First-principles data

Crystal	Symmetry	Theory	Result
hexagonal CrN2 (chromium dinitride)	No. 187	HSEsol	computed minimum direct energy gap 1.029 eV
tetragonal ZrNbMo2Cr4C4	No. 107	PET-OMat-S (machine-learned potential)	modulus of rigidity (Hill average) 134.6 GPa; VRH Young's modulus 339.9 GPa; highest phonon frequency at q = 0 for the cell used in the calculation 693.1 cm⁻¹; formation energy referenced to the P4mm phases of NbMoCr2C2 and ZrMoCr2C2 0.762 meV per atom; Poisson's ratio (Voigt–Reuss–Hill average) 0.262; longitudinal sound speed in the polycrystalline material 7.452 km/s